Calculated properties

formula; symmetry; system; functional; result
SrAl2Sb2O7; R32; -; r²SCAN+rVV10; "volumetric mass density 4.33 g/cc; formation energy ΔEcp relative to the most competing phases 46 meV/atom; atomization energy per atom 5.48 eV/atom"
Hf3Ti2Ge3(10-10); P63/mcm, #193; -; r2SCAN; workfunction 4.56 eV
Bi17Sc6AlO36; P1, #1; -; r²SCANh; magnetic moment per atom 0.00 Bohr magnetons per atom
La2MgO2Se2; P-4m2; -; HSE06; heat of formation -2.74 eV/atom
ZrRhCu2; Pmmn; -; r2SCAN; magnetic moment per atom 0.00 Bohr magnetons per atom
chalcopyrite CuGaTe2; I-42d; (110) surface; r2SCAN; "semilocal ionization energy 4.76 eV; EA (semi-local DFT) 4.04 eV"
Na3Sr2SbO6; Fddd; -; r2SCAN; bulk modulus K 71 GPa
Zr54Os17; Immm, #71; neutral Os vacancy (VOs); r2SCAN; ΔM_tot per vacancy 0.00 μ_B
Ag2ZnScF7; Imm2; -; r2SCAN; volume 14.0 Å^3/atom
ZrTeSe; P3m1, #156; -; HSE06; calculated Eg^dir 0.95 eV
Ti3Os2; P4/mmm, #123; -; r2SCAN; bulk modulus K 206 GPa
Hf2ZrC2; R-3m; (0001) surface; the study of adsorption in HSE06 (starting from r²SCAN's structures); DFT-HSE06 adsorption energy of atomic hydrogen -1.574 eV
ZnBeO2; I-42d; -; G0W0@r²SCAN, before the exciton; calculated G₀W₀ quasiparticle gap (excitonic effects neglected) 5.48 eV
Fe5Al3Ge2; Cmcm, #63; -; r2SCAN; "volumetric mass density 6.15 g/cc; formation energy ΔEcp relative to the most competing phases 74 meV/atom; atomization energy per atom 4.30 eV/atom; DOS at EF 0.42 per eV per atom"
MnCo6Al5; Cmmm; -; r2SCAN; "square root of the Fermi-surface average of v_F² 3.14 10⁵ m/s; plasma frequency along the a axis 3.88 eV; b-axis plasma frequency 2.75 eV; plasma frequency for light polarized along c 1.72 eV"
pyroxene CaNiGe2O6; -; -; r²SCAN+U; volume 11.8 Å^3/atom
rubidium carbodiimide; C2/m, #12; -; r2SCAN; heat of formation -0.56 eV/atom
Bi6MoO12; R-3; -; r²SCAN+rVV10; calculated band gap 1.94 eV
Pt15WSe16; Fmm2, #42; -; r2SCAN; volume 21.7 Å^3/atom
La3Ga5HfO14; P321, #150; -; r2SCAN; "volumetric mass density 6.30 g/cc; formation energy ΔEcp relative to the most competing phases 2 meV/atom; atomization energy per atom 6.02 eV/atom"
Ga2SiSe; I-42d; -; evGW0 from r²SCAN; smallest direct gap from eigenvalue self-consistent GW0 2.00 eV
BaPd3Au2; Cmmm; -; r2SCAN; magnetic moment per atom 0.00 Bohr magnetons per atom
PrThCo4; Pmmm, #47; -; r2SCAN; heat of formation -0.04 eV/atom
BaAl4(101); I4/mmm, #139; -; r2SCAN; workfunction 2.42 eV